Computed values

At the RPBE//r2SCAN+rVV10 level, the removal of one surface atom as SiCl(g) on Si0.5Ge0.5(100)-(2×1) surface with one H on each dimer atom, after Cl has replaced 6.5 H per nm² (in-plane supercell area: 1.23 nm2) (remark: not checked against measurements; an upper bound; one random arrangement of the alloy) shows an energy of removal at the most favourable site found, using surface ligands where any are needed of 4.17 eV. At the RPBE//r2SCAN+rVV10 level, the removal of one surface atom as H2O(g) on hydroxylated rutile SnO2(110), with 4.7 terminal OH and 4.7 bridging OH per nm², after adsorbing 6.2 HF per nm² (in-plane supercell area: 1.29 nm2) (remark: not checked against measurements; an upper bound; sensitive to the slab's thickness) shows an energy of removal at the most favourable site found, using surface ligands where any are needed of 0.43 eV. At the RPBE//r2SCAN+rVV10 level, the removal of one surface atom as GeI4(g) on Ge(111), with one H on each top Ge atom, after replacing 7.2 H per nm² by I (1.25 nm² cell) (remark: not checked against measurements; an upper bound) shows an energy of removal at the most favourable site found, using surface ligands where any are needed of 1.12 eV. At the RPBE//r2SCAN+rVV10 level, the removal of one surface atom as TiF4(g) on TiN(111), with a full layer of O in the places of the next N, after adsorbing 12.9 F per nm² (in-plane supercell area: 0.93 nm2) (remark: not checked against measurements; a rebuilt layer, which a real surface needn't reach; an upper bound) shows an energy of removal at the most favourable site found, using surface ligands where any are needed of -0.25 eV. At the RPBE//r2SCAN+rVV10 level, the removal of one surface atom as MoCl4(g) on clean Mo(100) surface after uptake of 10.1 Cl atoms/nm² (in-plane supercell area: 0.79 nm2) (remark: not checked against measurements; an upper bound; r2SCAN+rVV10's magnetism here may be an artefact) shows an energy of removal at the most favourable site found, using surface ligands where any are needed of 3.47 eV. According to RPBE//r2SCAN+rVV10, the removal of one surface atom as Ir(g) on initially bare Ir(111), after adsorbing 1.3 Cl per nm² (0.76 nm² cell) (remark: not checked against measurements; an upper bound) has an energy of removal at the most favourable site found, using surface ligands where any are needed of 7.50 eV. At the rev-vdW-DF2//r2SCAN+rVV10 level, the removal of one surface atom as AlH3(g) on clean Al(111) surface after uptake of 14.5 H atoms/nm² (in-plane supercell area: 0.83 nm2) (remark: not checked against measurements; a rebuilt layer, which a real surface needn't reach; an upper bound) shows an energy of removal at the most favourable site found, using surface ligands where any are needed of 1.32 eV. According to r2SCAN+rVV10, the removal of one surface atom as CuCl2(g) on clean Cu(110) surface after uptake of 11.2 Cl atoms/nm² (in-plane supercell area: 0.72 nm2) (remark: not checked against measurements; a rebuilt layer, which a real surface needn't reach; an upper bound) has an energy of removal at the most favourable site found, using surface ligands where any are needed of 1.54 eV. At the RPBE//r2SCAN+rVV10 level, the removal of one surface atom as InBr3(g) on initially bare bixbyite In2O3(111) surface at an adsorbed HBr coverage of 3.4 nm⁻² (in-plane supercell area: 1.78 nm2) (remark: not checked against measurements; an upper bound) shows an energy of removal at the most favourable site found, using surface ligands where any are needed of 2.51 eV. According to HSE06//r2SCAN+rVV10, the removal of one surface atom as H2O(g) on hydroxylated wurtzite ZnO(0001) (5.6 bridging OH/nm²) following adsorption of 3.7 HCl/nm² (in-plane supercell area: 1.08 nm2) (remark: not checked against measurements; a rebuilt layer, which a real surface needn't reach; an upper bound; the polar slab has an unscreened field) has an energy of removal at the most favourable site found, using surface ligands where any are needed of 1.06 eV. According to rev-vdW-DF2//r2SCAN+rVV10, the removal of one surface atom as MgF2(g) on fluorinated MgO(111), with 13.1 bridging F per nm², after replacing 2.2 O per nm² by 2 F each (0.92 nm² cell) (remark: not checked against measurements; a rebuilt layer, which a real surface needn't reach; an upper bound) has an energy of removal at the most favourable site found, using surface ligands where any are needed of 3.20 eV. At the r2SCAN+rVV10 level, the removal of one surface atom as SiCl4(g) on H-terminated Si(110) (one H per top Si atom) with 4.8 HCl per nm² adsorbed (in-plane supercell area: 1.25 nm2) (remark: not checked against measurements; a rebuilt layer, which a real surface needn't reach; an upper bound) shows an energy of removal at the most favourable site found, using surface ligands where any are needed of 2.28 eV.